## Cs2Ni4Se3S (Amm2)
r²SCAN results
density of states within about 0.2 eV of the Fermi level: 0.993 states/eV per atom
shear modulus (Hill average): 16.55 GPa
Young's modulus (Hill average): 43.80 GPa
Poisson's ratio (Hill average): 0.323
longitudinal speed of sound in a polycrystal: 3.325 km/s
transverse speed of sound in a polycrystal: 1.700 km/s

## KNa2H3F6 (C2/m, no. 12)
r²SCAN results
density: 2.133 g/cm³
mean distance to the nearest neighbour: 1.454 Å
lattice constant a: 6.267 Å
lattice constant b: 10.86 Å
lattice constant c: 5.095 Å
β of the conventional cell: 114.8 °

## delafossite CuInO2 (R-3m, no. 166), applied [0001]–[1-100] shear of +1.2%
PBE0 results
lowest optical phonon at the zone centre (negative if imaginary): 125.8 cm⁻¹

## WPt5 (P-62m, no. 189)
HSE results
elastic constant C33: 484.5 GPa
elastic constant C44: 23.95 GPa
Poisson's ratio (Hill average): 0.410
longitudinal speed of sound in a polycrystal: 4.233 km/s
transverse speed of sound in a polycrystal: 1.655 km/s
elastic Debye temperature: 226.0 K

## CsGaTe2 (C2/c, no. 15)
HSE results
computed band gap: 2.2 eV

## MgV2O6 (C2/m, no. 12), (001)-plane biaxial strain: -1.6%
GGA-PBEsol results
remark: doubtful: this method may have relaxed the cell to another structure than the given one
computed smallest direct gap: 2.752 eV

## Ta2IrPtCu2Al2 (P-4m2, no. 115)
r²SCAN results
volume: 15 Å³/atom

## YScNi4Ga2 (P-6m2)
HISS+SOC results
computed band gap: 0.0 eV

## Ca3Cd6BiSb2 (C2/m, no. 12)
HISS results
remark: doubtful
density of states within about 0.4 eV of the Fermi level: 0.282 states/eV per atom

## IrAuCu2 (R3m, no. 160), cell parameters taken from NiAuCu2
HISS results
density of states within about 0.2 eV of the Fermi level: 0.434 states/eV per atom
mean Fermi velocity: 6.381 10⁵ m/s

## Sc3In2Al2N7 (R-3m, no. 166), (0001)-plane biaxial strain: -2%
GGA-PBEsol results
energy relative to the unstrained cell: 13.87 meV/atom
mean in-plane stress, positive in tension: -10.71 GPa

## Bi2O2Te (I4/mmm, no. 139), ε_[001] = +2%, uniaxial
r²SCAN results
density of states within about 0.2 eV of the Fermi level: 0.045 states/eV per atom
energy relative to the unstrained cell: 2.224 meV/atom
uniaxial stress, positive in tension: 1.715 GPa

## In2SnSTe2 (P3m1, no. 156)
SOGGA11 results
volume: 27 Å³/atom

## Ta2W3N5 (P-6m2, no. 187)
GGA-PBEsol results
computed band gap: 0.0 eV

## Ca3MgRh4N4 (I4/mmm, no. 139)
HSEsol results
density of states within about 0.4 eV of the Fermi level: 0.323 states/eV per atom
highest zone-centre vibration of the computed cell: 864.0 cm⁻¹
energy of mixing from CaRhN and MgRhN in the P4/mmm structure: 45.58 meV/atom

## KTlTe2 (I4/mcm)
r2SCAN+D3(BJ) results
remark: doubtful: the gap is so narrow that the bands may be inverted
electron effective mass: 0.18 m_e